{"formula": "RuAl (CsCl-type) Σ9[1-10](221) STGB with S on Ru sites", "case": "1.25 at/nm² of solute", "xc": "PBEsol", "remark": "not checked against measurements", "ΔE_seg, most stable site, referenced to the like site in bulk RuAl (negative for binding) [eV]": -1.75}